Calculations on defect chalcopyrite zinc selenogallate with DFT-LDA yield a hole effective mass (harmonic mean over directions) of 0.245 m_0.
With RPBE, we obtain for rock-salt NaBr [Fm-3m] (at 3 GPa) a hole effective mass (harmonic mean over directions) of 1.041 m_0.
Calculations on LiCu2P2 [I4/mmm] (+2.4% uniaxial strain parallel to [001]) with PET-OMat-S (machine-learned potential) yield an energy difference ΔE with respect to the unstrained lattice of 4.179 meV/atom and a uniaxial stress σ (positive in tension) of 3.839 GPa.
With DFT (PBEsol), we obtain for Sr2ZrSnO6 [P4/m] ((110) biaxial strain, ε = +1%) an electron band mass of 0.44 m_0.